(01-12) rhombohedral Ag3PdF8 surface (R-3m, #166), outermost layer a half layer of Ag, subsurface F / DFT (r2SCAN) / vacuum work function: 6.54 eV